| crystal | space group | theory | remark | result | expt. |
|---|---|---|---|---|---|
| Nd5AgSe8 | I-4, tetragonal | r²SCAN | - | V/N 25.4 Å3/atom | - |
| Sc2FeRh5B2 | P4/mbm, tetragonal | GGA-PBE | - | largest site-resolved magnetic moment 3.19 μB; magnetization 0.37 T; absolute spin polarisation at the Fermi level 9 %; energy gain of the FM state over the most stable alternative spin configuration 24 meV per magnetic atom | saturation moment per atom 0.33 μB (ordered Ti3Co5B2 type, maximum measured value) |
| CaBe3F8 | C2, monoclinic | HSE | - | enthalpy of formation -3.54 eV/atom | - |
| TmAgTe2 | P-421m | HSE | 4f levels left out | theoretical bandgap 1.39 eV | - |
| BaCaRhH5 | Imm2 | r²SCAN | - | magnetization M 0.00 Bohr magnetons per atom | - |
| CsFeGeO4 | C2, monoclinic | r²SCAN | - | crystal density 4.23 g/cm^3; signed distance to the hull of all other phases (positive above) -18 meV per atom; atomization energy per atom 4.80 eV/atom | - |
| Ga6Al2S9 | P3m1, trigonal | DD-RSH-CAM with spin-orbit coupling | - | offset of the lowest direct gap above the band gap calculated with DD-RSH-CAM 0.68 eV | - |
| Cs2Tl4SbF9 | P1, triclinic | r2SCAN+rVV10 | - | enthalpy of formation -2.35 eV/atom | - |
| LiGaSi2O6 | C2/c, monoclinic | GGA-PBE | - | crystal density 3.59 g/cm^3; signed distance to the hull of all other phases (positive above) 43 meV per atom; atomization energy per atom 5.66 eV/atom | - |
| MnWO4 | I4_1md, tetragonal | r2SCAN+U | - | crystal density 7.17 g/cm^3 | MnWO4 (monoclinic, P2/c): density 7.2 g/cm³ (298 K) |
| hexagonal Laves phase CeOs2 | - | r²SCAN | - | V/N 18.2 Å3/atom | - |
| CaAg3Al2 | P6/mmm, hexagonal | r²SCAN | - | magnetization M 0.00 Bohr magnetons per atom | - |
| UNbN2 | R-3m | r²SCAN | - | magnetization M 0.49 Bohr magnetons per atom | - |
| FeNbI7 | Cm, monoclinic | r2SCAN+U | - | enthalpy of formation -0.45 eV/atom | - |
| Mg3MnO4 | Pm-3m, cubic | r2SCAN+U | - | largest site-resolved magnetic moment 4.15 μB; magnetization 0.00 T; energy gain of the FM state over the most stable alternative spin configuration -79 meV per magnetic atom | - |
| Y2CoAu | Fm-3m, cubic | GGA-PBE | - | largest site-resolved magnetic moment 0.94 μB; magnetization 0.00 T; absolute spin polarisation at the Fermi level 0.0 %; energy gain of the FM state over the most stable alternative spin configuration -24 meV per magnetic atom | - |
| TiNiAl | Cmcm, orthorhombic | r²SCAN | - | incompressibility 152 GPa | - |
| Ta7N9 | P-6, hexagonal | GGA-PBE | - | magnetization M 0.00 Bohr magnetons per atom | - |
| FePd7 | P6_3/mmc, hexagonal | r²SCAN | - | enthalpy of formation -0.07 eV/atom | - |
| V3AlN | Pm-3m, cubic | r²SCAN | - | crystal density 5.21 g/cm^3; atomization energy per atom 5.18 eV/atom; electronic DOS g(EF) 0.70 per eV per atom | - |
| KTl2InF6 | P21/c | r²SCAN | - | V/N 18.7 Å3/atom | - |
| Ca4Cu2Mn9O24 | Cm, monoclinic | r²SCAN | - | enthalpy of formation -2.21 eV/atom | - |
| HfMnH7 | Amm2, orthorhombic | the learned potential PET-OMATPES, at its own relaxed structure and not DFT's | - | MLIP-relaxed volume 6.21 Å3/atom; MLIP formation energy (MLIP-relaxed structures) -0.023 eV/atom; MLIP energy above competing phases (MLIP-relaxed structures) 171 meV per atom | - |
| YMnIr | Imma, orthorhombic | r²SCAN | - | crystal density 10.36 g/cm^3; signed distance to the hull of all other phases (positive above) -14 meV per atom; atomization energy per atom 5.50 eV/atom; electronic DOS g(EF) 0.63 per eV per atom | - |
| LiMnBr3 | R3c, rhombohedral | r2SCAN+U+rVV10 | - | V/N 24.0 Å3/atom | - |
| SrFe2O4 | Cm | r2SCAN+U | - | theoretical bandgap 3.30 eV | - |
| RaIn2Te4 | Cccm, orthorhombic | r²SCAN | - | V/N 40.6 Å3/atom | - |
| SbOCl5 | R3, rhombohedral | r2SCAN+D3 | - | magnetization M 0.00 Bohr magnetons per atom | - |
| PaO2Cl | P-3m1, trigonal | r2SCAN+rVV10 | - | theoretical Eg (direct) 2.81 eV | - |
| AgAuF8 | P-1 | r2SCAN+D4 | - | magnetization M 0.00 Bohr magnetons per atom | - |
| CsLiS | P213 | r2SCANh | - | theoretical Eg (direct) 4.27 eV; crystal density 3.53 g/cm^3; signed distance to the hull of all other phases (positive above) 35 meV per atom | - |
| VIr5P | P4/mmm, tetragonal | r²SCAN | - | V/N 14.1 Å3/atom | - |